DFT results

Q: What does GGA-PBEsol give for FrRbSe3S (space group Cm)?
A: The density of states within about 0.4 eV of the Fermi level is 0.453 states/eV per atom and the highest zone-centre vibration of the computed cell is 376.2 cm⁻¹.

Task: estimate the HSE06 result for MgYAu4 (space group F-43m).
Answer: density of states within about 0.2 eV of the Fermi level 0.491 states/eV per atom

Q: What does mBEEF give for BaMgIn3 (space group I-4m2)?
A: The formation energy is -0.49 eV/atom.

Task: estimate the r²SCAN result for 4H-Ag (uniaxial strain ε = -2.4% along [11-20]) (remark: without LO-TO splitting).
Answer: highest zone-center phonon frequency 167 cm-1